{"formula": "LiInTe2", "sg": "P3m1", "case": "neutral In_Te defect (next to 3 In and 1 Li), supercell size: 36 atoms", "xc": "DFT (PBEsol)", "mean outward displacement of first-shell atoms from the defect site [Å]": 0.053, "greatest distance moved by any host atom [Å]": 1.069}
{"formula": "Na5CoSO2", "sg": "P4/mmm", "case": "neutral B_i defect, supercell size: 36 atoms", "xc": "DFT (PBE)", "greatest distance moved by any host atom [Å]": 1.537}
{"formula": "wurtzite AlN (10-10)", "sg": "P63mc", "case": "5.4 Å thick", "xc": "PBE+D3(BJ)", "E_vac − E_VBM [eV]": 5.64, "experimental value": "AlN (P63mc): ionisation energy = 9.5 eV (air-exposed epitaxial film, unchanged after sputter and anneal, synchrotron ARUPS)"}
{"formula": "hexagonal Y2O3 (0001)", "sg": "P-3m1", "case": "11.6 Å thick", "xc": "HSEsol", "E_vac − E_VBM [eV]": 7.45}
{"formula": "Li4NH (001)", "sg": "I41/a", "case": "9.8 Å thick", "xc": "PBE0@PBE", "E_vac − E_VBM [eV]": 3.59}
{"formula": "ScVSi2S2", "sg": "P4mm", "case": "In_Si defect, on 1 of 8 sublattice sites", "xc": "DFT (PBE)", "remark": "doubtful", "cell spin magnetic moment [μ_B]": 1.322}
{"formula": "ordered Mg2Sn0.5Si0.5O4", "sg": "F-43m", "xc": "MACE-MPA-0 (machine-learned potential)", "polycrystalline shear modulus in the Voigt-Reuss-Hill approximation [GPa]": 80.67, "Young's modulus (Voigt–Reuss–Hill average) [GPa]": 206.8, "maximum zone-centre vibrational frequency of the computational cell [cm-1]": 755.0, "mixing energy relative to Mg2SiO4 and Mg2SnO4 in the Fd-3m structure [meV per atom]": 21.63}
{"formula": "InAlN2", "sg": "I-42d", "xc": "PBE0", "calculated widest DOS gap near the Fermi level EF [eV]": 3.226, "calculated energy of the lowest unoccupied state relative to the highest occupied state [eV]": 3.226, "experimental value": "Al0.5In0.5N (alloy, wurtzite, P63mc): optical gap = 2.56 eV (film, sputtered on sapphire, degenerate n-type 10^20-10^21 cm-3, Burstein-Moss shifted)"}
{"formula": "TiAl4", "case": "(001) thin film, approximately 10 Å thick, {310} in cubic notation", "xc": "PBE+rVV10L", "work function Φ [eV]": 3.85}
{"formula": "InScAl2O6", "sg": "P21/c", "case": "(001) surface, 5.1 Å film", "xc": "SevenNet-l3i5 (machine-learned potential)", "surface energy γ [J/m^2]": 0.93}
{"formula": "ordered Ga0.5Al0.5As", "sg": "P3m1", "case": "neutral V_Al defect, biaxially strained by -0.8% in the (0001) plane, cell of 36 atoms", "xc": "DFT (PBEsol)", "mean outward displacement of first-shell atoms from the defect site [Å]": -0.282, "greatest distance moved by any host atom [Å]": 0.334}
{"formula": "6R-CaSi2", "sg": "R-3m", "case": "Al substituting for Si (site 1 of 2), 25% Al", "xc": "r2SCAN+D4", "DOS near EF (about ±0.4 eV) [states/eV per atom]": 0.245}